Relaxed structures from a DFT study of an O vacancy near the interface of Al2O3 on Ga-terminated GaAs(001)

They can include metastable forms and reference structures, such as a clean host or a free molecule. Learned potentials proposed many of the starting structures, and made any amorphous part.

A periodic cell (Al56As48Ga56H2O94, charge -1, net moment 1 μB), relaxed in r2SCAN:
256
Lattice="11.3358 0 0 0 11.3358 0 -0.0466 0.1965 31.2178" pbc="T T T"
Ga 10.822 6.072 0.02
Ga 7.834 3.057 0.146
Ga 6.139 4.982 0.175
Ga 8.594 8.68 0.214
O 1.705 4.047 0.33
Ga 2.535 8.854 0.274
Ga 0.089 11.287 0.342
Ga 5.276 0.479 0.528
Ga 2.876 2.889 1.057
As 9.726 4.279 1.383
As 6.979 7.14 1.354
As 1.244 7.16 1.477
As 4.099 10.055 1.712
As 9.873 10.053 1.745
As 6.989 1.531 1.826
As 1.321 1.323 1.945
As 4.435 4.46 1.877
Ga 8.419 5.755 2.895
Ga 5.604 8.539 2.934
Ga 11.191 2.974 2.972
Ga 2.724 5.837 2.983
Ga 11.282 8.534 3.06
Ga 8.438 0.074 3.161
Ga 5.674 2.955 3.312
Ga 2.779 11.331 3.313
As 1.341 4.348 4.4
As 9.832 7.114 4.424
As 4.169 7.206 4.443
As 9.842 1.559 4.5
As 6.992 9.939 4.457
As 4.203 1.496 4.607
As 7.121 4.419 4.554
As 1.319 9.906 4.59
Ga 5.633 0.046 5.945
Ga 11.256 0.095 5.903
Ga 2.735 2.945 5.905
Ga 11.277 5.739 5.864
Ga 5.596 5.788 5.882
Ga 8.438 8.542 5.868
Ga 8.471 2.948 5.96
Ga 2.794 8.552 5.963
As 1.351 1.497 7.323
As 7.047 1.497 7.336
As 9.899 4.342 7.349
As 4.191 4.35 7.3
As 1.354 7.134 7.333
As 7.02 7.171 7.326
As 9.851 9.981 7.293
As 4.205 9.985 7.357
Ga 2.777 0.075 8.745
Ga 8.472 0.068 8.729
Ga 5.604 2.921 8.729
Ga 2.793 5.744 8.744
Ga 8.441 5.74 8.737
Ga 11.288 8.591 8.735
Ga 11.283 2.902 8.755
Ga 5.629 8.582 8.768
As 1.38 4.317 10.138
As 9.861 7.168 10.144
As 4.21 1.482 10.15
As 9.881 1.463 10.166
As 7.033 4.32 10.165
As 4.197 7.173 10.168
As 1.373 9.996 10.182
As 7.066 10.006 10.156
Ga 2.767 2.883 11.543
Ga 11.305 5.751 11.528
Ga 5.659 0.081 11.571
Ga 11.306 0.083 11.614
Ga 8.427 2.846 11.574
Ga 5.624 5.768 11.57
Ga 2.8 8.581 11.625
Ga 8.469 8.587 11.581
As 4.178 4.309 12.91
As 9.914 4.282 12.9
As 1.393 1.506 13.036
As 1.353 7.128 13.004
As 7.019 7.22 13.001
As 4.275 10.019 13.01
As 9.902 9.97 13.026
As 7.028 1.457 13.064
Ga 8.507 5.725 14.218
Ga 2.921 0.148 14.415
Ga 5.502 2.906 14.376
Ga 11.304 2.968 14.43
Ga 2.753 5.632 14.36
Ga 0.01 8.585 14.458
Ga 5.637 8.634 14.529
Ga 8.442 11.303 14.464
As 7.017 4.399 15.565
As 4.121 7.088 15.723
As 9.895 1.46 15.783
As 9.861 7.045 15.76
As 1.625 9.947 15.779
As 4.124 1.636 15.978
As 1.406 4.287 15.954
As 7.128 9.948 16.079
Ga 8.203 2.815 16.882
Ga 0.223 0.145 16.986
Ga 5.675 5.794 17.034
Ga 5.771 0.345 17.197
Ga 0.153 5.954 17.228
Ga 8.298 8.019 17.342
Ga 2.795 8.306 17.391
Ga 2.365 2.665 17.671
O 6.953 1.735 17.889
O 6.679 7.207 17.879
O 1.026 7.589 17.879
H 4.976 4.82 18.048
O 1.207 1.226 18.244
O 11.11 10.375 18.409
O 8.635 3.636 18.459
O 4.24 8.373 18.631
O 4.717 11.128 18.646
O 11.198 5.04 18.831
O 9.584 7.924 18.807
Al 11.257 8.676 18.774
O 2.752 3.802 19.187
O 2.133 9.977 19.438
Al 7.489 2.411 19.506
Al 5.908 7.73 19.481
Al 1.045 11.329 19.608
Al 9.913 3.915 19.694
Al 3.791 9.631 19.819
Al 1.251 4.737 19.998
Al 5.23 0.573 20.078
O 6.299 3.746 20.08
Al 4.379 3.76 20.15
O 5.203 6.199 20.229
O 6.932 0.682 20.295
O 2.09 6.42 20.282
O 7.44 7.033 20.304
O 9.048 2.355 20.403
O 0.248 3.203 20.404
Al 9.012 7.662 20.536
O 6.094 9.309 20.457
O 0.017 8.507 20.582
O 4.378 2.03 20.662
Al 6.967 5.378 20.696
O 8.966 5.034 20.801
O 10.893 11.289 20.755
O 8.809 9.377 20.982
O 1.836 0.944 21.068
Al 3.686 6.547 21.082
O 3.823 8.357 21.207
Al 7.392 10.452 21.19
O 4.247 10.884 21.203
Al 0.831 7.092 21.328
Al 9.744 1.138 21.357
O 3.565 4.651 21.447
O 0.249 5.42 21.523
Al 10.435 9.782 21.542
Al 0.91 2.285 21.72
Al 3.417 1.045 21.802
O 8.604 0.196 22.214
O 9.786 7.224 22.171
Al 5.054 9.255 22.223
Al 9.939 5.36 22.326
O 6.68 5.217 22.456
O 10.791 1.809 22.644
O 6.496 10.314 22.827
O 2.108 2.901 22.872
O 3.624 6.541 23.026
O 1.177 7.679 22.966
O 6.654 2.049 23.138
O 6.026 7.864 23.107
Al 7.252 3.734 23.239
O 9.055 3.852 23.186
Al 3.101 4.521 23.16
O 10.815 9.679 23.271
O 3.988 0.912 23.473
Al 5.457 6.163 23.492
O 3.763 9.449 23.621
Al 7.645 0.305 23.709
Al 10.823 7.632 23.712
Al 2.738 7.944 23.806
O 4.677 4.442 23.901
Al 9.84 2.474 23.972
O 10.67 5.851 23.982
Al 7.101 8.818 24.195
O 1.489 0.746 24.299
Al 5.368 1.694 24.286
Al 0.371 10.715 24.444
Al 3.078 10.94 24.468
Al 1.51 2.651 24.641
O 2.035 4.5 24.644
O 8.259 10.16 24.563
O 8.77 1.37 24.788
O 6.952 4.05 24.902
O 11.11 3.151 24.977
O 8.499 7.765 24.96
O 1.757 9.722 24.98
O 6.43 0.498 25.187
O 5.59 6.308 25.267
Al 10.85 4.887 25.391
O 2.339 7.218 25.501
O 11.006 8.179 25.468
Al 9.479 9.341 25.509
O 4.777 2.653 25.631
Al 5.215 4.474 25.664
O 6.044 9.02 25.695
O 10.616 10.757 25.817
O 3.953 11.441 25.962
Al 2.238 5.494 26.091
Al 1.311 8.511 26.198
Al 7.809 4.199 26.349
O 9.291 5.211 26.279
Al 7.858 1.014 26.406
O 2.012 2.356 26.405
Al 5.592 10.598 26.386
Al 5.835 7.464 26.537
Al 3.692 1.775 26.637
Al 8.838 7.187 26.662
O 3.756 4.905 26.778
O 0.567 5.292 26.766
O 8.083 2.642 27.002
O 6.301 4.584 27.22
O 8.979 9.027 27.172
O 7.266 6.937 27.506
O 6.646 0.184 27.613
Al 10.512 11.018 27.562
O 4.505 7.291 27.685
O 2.038 9.093 27.723
Al 0.827 2.309 27.798
O 9.049 0.577 27.854
O 4.79 9.89 27.87
O 0.65 0.569 28.02
O 10.65 3.205 28.026
O 9.959 6.949 28.023
Al 10.406 5.212 28.156
O 4.324 1.733 28.263
Al 4.211 5.658 28.379
Al 3.654 8.652 28.411
Al 8.988 2.73 28.516
Al 7.058 5.462 28.535
O 11.03 9.705 28.596
O 8.608 4.584 28.744
Al 4.82 11.366 28.8
Al 9.667 8.589 28.858
Al 1.392 10.401 28.955
O 1.828 2.866 29.148
O 2.729 5.569 29.155
Al 7.684 11.474 29.235
O 2.993 11.324 29.287
O 5.626 5.561 29.545
Al 3.102 1.741 29.577
O -0.014 5.316 29.683
O 8.4 9.85 29.761
O 8.176 1.93 29.869
Al 1.583 4.564 29.892
O 3.447 8.528 30.076
O 6 11.457 30.101
H 10.741 0.997 30.42
O 9.75 7.732 30.512
O 1.166 10.201 30.739
O 3.93 1.97 31.082

A periodic cell (Al56As48Ga56H2O94, charge -2), relaxed in r2SCAN:
256
Lattice="11.3358 0 0 0 11.3358 0 -0.0466 0.1965 31.2178" pbc="T T T"
O 1.783 4.165 0.186
Ga 8.626 8.678 0.164
Ga 7.743 3.439 0.302
Ga 2.563 8.861 0.298
Ga 0.095 11.289 0.302
Ga 5.286 0.573 0.511
Ga 6.062 5.28 0.545
Ga 2.869 2.999 0.997
As 9.699 4.463 1.464
As 1.222 7.199 1.506
As 6.944 7.398 1.486
As 9.826 10.134 1.709
As 4.054 10.189 1.736
As 6.95 1.708 1.807
As 1.282 1.439 1.886
As 4.291 4.542 2.051
Ga 8.393 5.934 2.929
Ga 11.151 3.077 2.964
Ga 11.239 8.626 3.038
Ga 5.577 8.756 3.014
Ga 8.375 0.2 3.108
Ga 2.615 5.903 3.094
Ga 2.709 0.132 3.303
Ga 5.609 3.023 3.363
As 9.798 1.65 4.49
As 1.234 4.433 4.503
As 4.127 7.325 4.464
As 9.793 7.266 4.498
As 6.962 10.119 4.538
As 7.086 4.526 4.551
As 1.27 10.011 4.583
As 4.124 1.587 4.67
Ga 11.205 0.19 5.896
Ga 8.427 3.054 5.948
Ga 11.19 5.85 5.926
Ga 5.557 5.889 5.876
Ga 8.398 8.683 5.918
Ga 5.573 0.173 6.007
Ga 2.667 3.04 5.962
Ga 2.746 8.661 5.965
As 4.154 4.455 7.328
As 9.816 10.103 7.343
As 1.283 1.574 7.371
As 7.005 1.622 7.373
As 9.826 4.429 7.4
As 1.311 7.241 7.362
As 6.97 7.264 7.356
As 4.149 10.076 7.399
Ga 2.722 0.158 8.782
Ga 8.418 0.177 8.755
Ga 5.558 3.025 8.758
Ga 11.219 2.987 8.788
Ga 2.748 5.844 8.758
Ga 8.377 5.827 8.773
Ga 5.571 8.663 8.791
Ga 11.241 8.682 8.761
As 1.342 4.399 10.149
As 4.167 1.57 10.177
As 9.821 1.55 10.222
As 6.98 4.404 10.224
As 4.147 7.255 10.215
As 9.812 7.25 10.171
As 1.328 10.066 10.233
As 7.019 10.087 10.171
Ga 11.267 5.825 11.531
Ga 5.608 0.146 11.579
Ga 11.255 0.152 11.648
Ga 8.372 2.929 11.627
Ga 2.725 2.973 11.559
Ga 5.574 5.848 11.617
Ga 8.409 8.664 11.596
Ga 2.747 8.649 11.675
As 9.884 4.36 12.916
As 1.362 1.58 13.044
As 4.128 4.387 12.952
As 1.306 7.168 13.043
As 6.97 7.302 13.037
As 9.856 10.019 13.048
As 4.241 10.085 13.037
As 6.971 1.5 13.1
Ga 8.474 5.804 14.225
Ga 2.865 0.202 14.425
Ga 5.47 2.982 14.396
Ga 11.263 3.017 14.431
Ga 2.754 5.736 14.435
Ga 11.292 8.627 14.487
Ga 8.414 11.348 14.492
Ga 5.535 8.649 14.584
As 6.994 4.467 15.555
As 9.87 1.51 15.794
As 9.836 7.064 15.808
As 1.584 9.986 15.764
As 4 7.213 15.877
As 4.117 1.665 15.987
As 1.364 4.322 15.951
As 7.083 9.968 16.084
Ga 8.216 2.912 16.869
Ga 0.221 0.194 16.963
Ga 5.614 5.827 17.017
Ga 5.809 0.404 17.215
Ga 0.165 5.974 17.304
Ga 8.21 8.015 17.338
Ga 2.387 2.717 17.607
Ga 2.662 8.574 17.678
O 6.995 1.787 17.858
O 6.672 7.146 17.935
O 0.92 7.666 17.883
H 5.018 4.751 17.988
O 1.297 1.223 18.18
O 8.712 3.698 18.435
O 11.18 10.383 18.401
O 4.331 8.381 18.624
O 4.788 11.227 18.675
O 9.446 7.964 18.841
Al 11.116 8.678 18.793
O 11.265 5.073 18.902
O 2.84 3.874 19.009
O 2.336 9.954 19.211
Al 7.555 2.406 19.483
Al 5.823 7.59 19.531
Al 1.137 11.268 19.546
Al 10.043 3.856 19.652
Al 4.045 9.722 19.791
Al 5.215 0.768 20.106
O 6.401 3.751 20.061
Al 4.408 4.024 20.097
Al 1.4 4.734 20.107
O 4.933 6.015 20.187
O 6.933 0.731 20.28
O 9.161 2.269 20.261
O 0.366 3.143 20.308
O 1.924 6.566 20.276
O 7.35 6.875 20.386
O 6.1 9.281 20.393
Al 8.901 7.632 20.565
O 0.01 8.559 20.562
O 4.367 2.212 20.693
O 10.925 11.24 20.741
O 9.058 4.886 20.833
Al 7.24 5.167 20.806
O 1.883 0.866 20.979
Al 3.501 6.642 21.065
O 3.897 8.393 21.147
O 8.759 9.318 21.067
Al 7.356 10.461 21.165
O 4.29 10.992 21.169
Al 9.769 1.094 21.319
O 3.128 4.63 21.303
Al 0.606 7.039 21.397
Al 0.934 2.199 21.641
O 0.328 5.254 21.61
Al 10.418 9.761 21.557
Al 3.405 1.166 21.838
O 9.918 7.087 22.024
O 8.593 0.191 22.164
Al 5.073 9.211 22.259
Al 10.017 5.209 22.372
O 6.765 5.167 22.516
O 10.804 1.82 22.571
O 2.208 2.694 22.804
O 6.502 10.287 22.797
O 3.587 6.52 22.936
O 1.096 7.619 23.007
Al 3.039 4.451 23.071
O 6.079 7.815 23.052
O 6.682 2.089 23.228
O 9.049 3.811 23.261
O 10.801 9.62 23.267
Al 5.418 6.128 23.395
O 4.034 0.819 23.458
Al 7.258 3.759 23.509
O 3.784 9.357 23.585
Al 7.681 0.274 23.708
O 4.671 4.335 23.689
Al 10.678 7.542 23.812
Al 2.672 7.891 23.835
Al 9.876 2.421 23.962
O 10.687 5.749 23.988
Al 7.183 8.775 24.125
O 1.55 0.604 24.238
Al 5.386 1.583 24.287
Al 0.458 10.569 24.4
Al 3.145 10.839 24.445
O 8.293 10.122 24.525
Al 1.579 2.515 24.607
O 2.058 4.391 24.567
O 8.813 7.744 24.642
O 8.795 1.326 24.717
O 11.196 3.029 24.925
O 1.826 9.567 24.962
O 6.888 4.215 25.144
O 5.305 6.253 25.142
O 6.457 0.427 25.164
Al 10.932 4.756 25.392
Al 5.097 4.396 25.519
O 2.375 7.119 25.5
Al 9.522 9.314 25.478
O 4.747 2.581 25.564
O 11.054 8.057 25.55
O 6.147 8.897 25.653
O 10.73 10.625 25.758
O 4.021 11.327 25.929
Al 2.285 5.395 26.06
Al 1.348 8.387 26.24
Al 7.887 1.056 26.345
O 9.448 5.106 26.282
O 2.06 2.233 26.351
Al 5.908 7.277 26.406
Al 5.697 10.478 26.416
Al 9.016 7.026 26.496
Al 3.735 1.649 26.613
Al 7.678 4.511 26.75
O 3.776 4.781 26.685
O 0.667 5.163 26.738
O 7.394 6.453 26.806
O 7.911 2.699 26.95
O 8.914 8.84 27.054
O 9.323 0.755 27.411
Al 10.641 11.037 27.46
O 6.859 11.317 27.532
O 6.034 4.44 27.71
O 4.732 7.162 27.717
Al 0.869 2.264 27.756
O 2.074 8.947 27.775
O 4.774 9.791 27.859
O 0.778 0.501 27.995
O 10.682 3.12 27.985
O 9.955 6.859 28.013
Al 10.337 5.083 28.121
O 4.313 1.519 28.248
Al 9.029 2.413 28.335
Al 4.519 5.439 28.327
Al 3.727 8.429 28.418
O 10.989 9.671 28.506
O 8.577 4.438 28.573
Al 9.63 8.501 28.762
Al 4.605 11.142 28.923
O 2.908 5.552 28.979
Al 1.374 10.291 28.978
O 1.889 2.882 29.064
Al 7.535 11.288 29.245
Al 6.92 4.406 29.304
O 2.898 11.292 29.441
O 8.291 1.47 29.618
Al 3.104 1.735 29.562
O 0.028 5.303 29.606
Al 1.688 4.635 29.73
O 8.34 9.695 29.661
O 5.608 5.478 29.887
O 3.522 8.612 30.093
O 5.885 11.315 30.109
H 10.845 0.978 30.329
O 9.783 7.722 30.49
O 1.088 10.079 30.756
O 3.942 2.053 31.049
Ga 10.823 6.256 31.162

A periodic cell (Al56As48Ga56H2O94, charge +2), relaxed in HSE06:
256
Lattice="11.3358 0 0 0 11.3358 0 -0.0466 0.1965 31.2178" pbc="T T T"
O 1.593 4.028 0.238
Ga 8.637 8.712 0.165
Ga 8.387 2.572 0.313
Ga 2.624 8.752 0.323
Ga 0.215 11.194 0.299
Ga 5.247 0.503 0.464
Ga 2.849 2.978 0.987
As 9.745 4.369 1.312
As 6.873 7.378 1.322
As 1.214 7.144 1.493
As 4.359 4.685 1.683
As 4.086 10.113 1.71
As 9.884 10.101 1.699
As 6.898 1.556 1.845
As 1.318 1.37 1.884
Ga 8.273 5.805 2.805
Ga 11.176 2.978 2.974
Ga 2.687 5.84 3.026
Ga 5.589 8.678 3.008
Ga 11.25 8.58 3.05
Ga 8.433 0.1 3.172
Ga 5.619 3.174 3.195
Ga 2.732 0.062 3.3
As 9.745 7.158 4.347
As 1.273 4.389 4.409
As 4.12 7.282 4.431
As 4.174 1.622 4.506
As 9.803 1.613 4.488
As 7.066 4.518 4.524
As 6.967 10.035 4.504
As 1.281 9.959 4.571
Ga 11.19 5.798 5.848
Ga 11.222 0.14 5.906
Ga 5.58 0.178 5.931
Ga 2.692 2.992 5.906
Ga 8.415 3.01 5.942
Ga 5.532 5.878 5.889
Ga 8.402 8.584 5.881
Ga 2.748 8.617 5.97
As 1.306 1.545 7.324
As 6.997 1.582 7.336
As 4.144 4.412 7.29
As 9.832 4.403 7.338
As 1.289 7.191 7.31
As 6.97 7.227 7.335
As 9.811 10.034 7.291
As 4.158 10.077 7.331
Ga 8.418 0.125 8.729
Ga 5.55 2.992 8.747
Ga 2.731 5.804 8.738
Ga 11.241 8.641 8.748
Ga 2.731 0.13 8.767
Ga 11.226 2.959 8.756
Ga 8.388 5.795 8.76
Ga 5.572 8.661 8.765
As 1.328 4.372 10.13
As 4.159 1.549 10.16
As 9.821 1.521 10.174
As 6.98 4.376 10.189
As 4.141 7.236 10.163
As 9.809 7.225 10.153
As 1.328 10.039 10.196
As 7.013 10.066 10.155
Ga 11.259 5.803 11.532
Ga 5.604 0.137 11.575
Ga 11.253 0.132 11.627
Ga 8.372 2.902 11.609
Ga 2.714 2.951 11.56
Ga 5.569 5.831 11.592
Ga 8.406 8.64 11.593
Ga 2.749 8.627 11.655
As 9.868 4.34 12.909
As 4.122 4.376 12.938
As 1.346 1.56 13.038
As 1.306 7.157 13.025
As 6.96 7.278 13.024
As 9.848 10.013 13.029
As 4.231 10.073 13.017
As 6.962 1.501 13.088
Ga 8.448 5.771 14.236
Ga 2.852 0.181 14.424
Ga 5.456 2.979 14.409
Ga 11.249 3.007 14.435
Ga 2.748 5.726 14.429
Ga 11.293 8.625 14.467
Ga 8.406 11.353 14.478
Ga 5.549 8.663 14.566
As 6.961 4.461 15.603
As 9.843 1.514 15.799
As 9.828 7.073 15.778
As 4.018 7.218 15.85
As 1.567 9.977 15.776
As 4.098 1.643 15.997
As 1.359 4.321 15.954
As 7.082 9.984 16.073
Ga 8.159 2.869 16.911
Ga 0.193 0.197 16.965
Ga 5.616 5.881 17.065
Ga 5.767 0.371 17.26
Ga 0.131 5.989 17.27
Ga 8.248 8.061 17.328
Ga 2.362 2.692 17.601
Ga 2.693 8.513 17.615
O 6.942 1.755 17.921
O 6.68 7.242 17.921
O 0.949 7.642 17.903
H 4.967 4.883 18.1
O 1.268 1.23 18.184
O 11.151 10.415 18.419
O 8.626 3.659 18.487
O 4.29 8.363 18.7
O 4.754 11.152 18.723
O 9.5 8.016 18.817
Al 11.168 8.708 18.778
O 11.198 5.062 18.865
O 2.786 3.779 19.1
O 2.246 9.938 19.261
Al 7.501 2.422 19.528
Al 5.91 7.712 19.535
Al 1.103 11.291 19.543
Al 9.931 3.904 19.7
Al 3.897 9.661 19.856
Al 1.282 4.729 20.009
O 6.296 3.746 20.097
Al 4.377 3.769 20.122
Al 5.226 0.619 20.162
O 6.933 0.693 20.349
O 5.2 6.193 20.309
O 2.042 6.45 20.276
O 7.447 7.006 20.348
O 9.082 2.322 20.375
O 0.287 3.179 20.356
O 6.076 9.307 20.515
Al 8.995 7.689 20.554
O 0.019 8.535 20.572
O 4.369 2.065 20.729
Al 6.999 5.344 20.74
O 8.97 4.98 20.841
O 10.918 11.261 20.772
O 1.86 0.88 20.996
Al 3.643 6.573 21.062
O 8.801 9.377 21.065
Al 7.383 10.463 21.234
Al 9.754 1.108 21.343
Al 0.752 7.066 21.336
O 3.794 8.377 21.252
O 4.241 10.91 21.261
O 3.443 4.641 21.362
Al 0.915 2.215 21.643
O 0.276 5.353 21.556
Al 10.45 9.771 21.579
Al 3.374 1.098 21.871
O 9.878 7.197 22.124
O 8.617 0.21 22.251
Al 9.959 5.325 22.331
Al 5.043 9.254 22.257
O 6.73 5.204 22.508
O 10.805 1.816 22.613
O 2.199 2.738 22.792
O 6.503 10.307 22.874
O 3.645 6.488 23
O 1.179 7.656 22.969
Al 3.118 4.443 23.077
O 6.032 7.862 23.121
O 6.689 2.05 23.222
O 9.058 3.842 23.266
O 10.822 9.63 23.322
Al 7.261 3.743 23.356
Al 5.465 6.157 23.443
O 4.006 0.857 23.528
Al 7.663 0.311 23.742
Al 10.837 7.615 23.742
O 3.744 9.4 23.666
O 4.699 4.36 23.81
Al 2.758 7.875 23.765
Al 9.849 2.429 23.96
O 10.658 5.837 23.992
Al 7.122 8.834 24.17
O 1.511 0.671 24.257
Al 5.381 1.641 24.306
O 2.033 4.412 24.524
Al 0.411 10.649 24.486
Al 3.1 10.886 24.509
Al 1.531 2.557 24.573
O 8.264 10.165 24.592
O 8.771 1.379 24.837
O 8.584 7.769 24.896
O 11.143 3.077 24.953
O 6.929 4.075 25.034
O 1.785 9.734 25.146
O 6.437 0.462 25.229
O 5.552 6.248 25.226
Al 10.818 4.8 25.343
O 2.351 7.169 25.467
O 11.051 8.152 25.515
Al 9.514 9.343 25.48
O 4.789 2.616 25.632
Al 5.157 4.431 25.57
O 6.08 8.964 25.698
O 10.613 10.765 25.807
Al 2.223 5.432 25.95
O 3.988 11.368 26.016
O 2.032 2.288 26.349
O 9.306 5.134 26.302
Al 1.372 8.439 26.262
Al 7.839 1.008 26.403
Al 5.613 10.517 26.402
Al 7.733 4.228 26.518
Al 5.872 7.39 26.482
Al 3.707 1.722 26.62
Al 8.923 7.17 26.59
O 3.704 4.836 26.666
O 0.584 5.225 26.687
O 7.943 2.62 27.098
O 9.013 8.999 27.147
O 6.135 4.647 27.418
O 7.345 6.866 27.4
Al 10.531 10.996 27.542
O 6.649 11.451 27.635
Al 0.852 2.261 27.735
O 4.586 7.161 27.667
O 9.064 0.577 27.833
O 2.14 8.903 27.883
O 0.698 0.517 27.987
O 10.667 3.162 27.99
O 9.991 6.91 27.988
O 4.844 9.775 27.956
Al 10.477 5.18 28.054
O 4.338 1.679 28.246
Al 4.469 5.419 28.209
Al 9.024 2.677 28.481
Al 3.79 8.467 28.512
O 11.082 9.666 28.544
Al 7.142 5.566 28.629
O 8.601 4.547 28.726
Al 9.71 8.553 28.801
Al 4.879 11.331 28.765
Al 1.439 10.344 28.916
O 1.854 2.813 29.08
Al 7.718 11.397 29.191
O 3.157 5.291 29.3
O 3.054 11.244 29.3
Al 3.115 1.685 29.544
O 0.159 5.373 29.527
O 5.772 5.781 29.649
O 8.444 9.82 29.709
Al 1.716 4.521 29.8
O 8.36 1.836 29.91
O 6.044 11.465 30.09
H 10.92 0.84 30.3
O 3.806 8.072 30.283
O 9.76 7.709 30.465
O 1.284 10.039 30.696
O 3.905 1.981 31.057
Ga 10.886 6.274 31.091
Ga 4.957 6.607 31.095
